DFT results

* pristine GaN(10-10), O atom (in CH3O; bonded to C, and to Ga of the surface) of reacted MeOH (split into CH3O (on Ga) and H (on N)), coverage 1.01 per nm²: HSE06 ΔSCF on r2SCAN+rVV10 geometries (remark: not checked against measurements; other products may be lower) O 1s XPS chemical shift referenced to gaseous methanol (O bonded to H and C) -3.81 eV
* (010)-oriented monoclinic HfO2 between two (001)-oriented TiN electrodes with O added at an areal density of 3.7 nm⁻², O atom (bonded to 1 Nb at 1.94 Å and 2 Hf at 2.05 to 2.24 Å; bonded to the added Nb; 4.3 Å into the monoclinic HfO2(010) from the electrode's outer plane) at Nb on Hf's site (2.9 Å into the monoclinic HfO2(010) from the electrode's outer plane) in a stack: r2SCAN ΔSCF (remark: atoms' shifts narrowly missed their lab check; one small model of the interface; the shift's zero is unsure by a few tenths of an eV) O 1s XPS chemical shift relative to the average binding energy 3–5.5 Å from the metal electrode in defect-free monoclinic HfO2(010) -0.31 eV
* α-Al2O3 (space group R-3c), C on Al's site next to Si on Al's site, charge +2, atom: O with 1 C at 1.30 Å and 1 Al at 2.02 Å, 1.3 Å from the defect: PBEsol ΔSCF on r2SCAN geometries (remark: such values missed their lab check) O 1s core-electron binding energy shift (ΔCEBE) relative to the pristine lattice 3.02 eV
* amorphous In-Zn oxide (In:Zn = 1:2), O atom (of a hydroxyl; neighbours Zn at 1.99 Å (which has 4 O), Zn at 2.04 Å (4 O), Zn at 2.06 Å (4 O); H at 0.969 Å; 0.97 Å from the defect) at interstitial H (charge -1; as a hydroxyl; nearest metals Zn at 2.5 Å, Zn at 2.5 Å, In at 2.5 Å, Zn at 2.6 Å and Zn at 2.8 Å): HSE06 ΔSCF on r2SCAN geometries (remark: a learned potential made the glass; metals trap two of the electrons, and in HSE06 such forms are almost never as stable as charge +1; without the cell's charged background, about 0.2 eV higher per unit of positive charge) O 1s core-level binding energy shift relative to the O average in the defect-free film 2.12 eV
* amorphous In-Ga oxide (In:Ga = 1:5), O atom (of a hydroxyl; neighbours Ga at 1.88 Å (which has 5 O), Ga at 1.95 Å (6 O); H at 1.004 Å; 1.0 Å from the defect) at interstitial H (charge -1; as a hydroxyl; nearest metals Ga at 2.3 Å, Ga at 2.4 Å, In at 2.6 Å, Ga at 2.8 Å and Ga at 3.0 Å): HSE06 ΔSCF on r2SCAN geometries (remark: a learned potential made the glass; metals trap two of the electrons, and in HSE06 such forms are almost never as stable as charge +1; without the cell's charged background, about 0.2 eV higher per unit of positive charge) O 1s core-level binding energy shift relative to the O average in the defect-free film 0.55 eV
* amorphous phase of In-Ga-Zn-O with 1:2:1 cation stoichiometry, O atom (neighbours Ga at 1.86 Å (which has 5 O), In at 2.08 Å (5 O), In at 2.08 Å (5 O)), defect-free, quenched sample 2: LAK ΔSCF on r2SCAN geometries (remark: not checked against measurements; a learned potential made the glass) O 1s core-level binding energy shift relative to the O average in the defect-free film -0.40 eV
* amorphous phase of In-Ga-Zn-O with 5:1:6 cation stoichiometry, O atom (of a hydroxyl; neighbours Zn at 2.09 Å (which has 5 O), In at 2.13 Å (6 O); H at 0.978 Å; 0.98 Å from the defect) at interstitial H (charge -1; as a hydroxyl; nearest metals In at 2.5 Å, In at 2.6 Å, Zn at 2.6 Å, Zn at 2.7 Å and In at 2.9 Å): LAK ΔSCF on r2SCAN geometries (remark: a learned potential made the glass; it may ionize in a larger cell; metals trap two of the electrons, and in HSE06 such forms are almost never as stable as charge +1; includes a lasting rearrangement of the glass; without the cell's charged background, about 0.2 eV higher per unit of positive charge) O 1s core-level binding energy shift relative to the O average in the defect-free film 0.43 eV
* bilayer of a-HfO2 on top of a-InGaZn4O7, O atom (bonded to 3 Zn at 1.96 to 2.17 Å and 1 In at 2.13 Å; 2.8 Å into the amorphous InGaZn4O7 from the interface) in a stack: HSE06 ΔSCF (remark: atoms' shifts narrowly missed their lab check; one small model of the interface) O 1s chemical shift from the average binding energy in the bulk-like region of the amorphous InGaZn4O7 -0.63 eV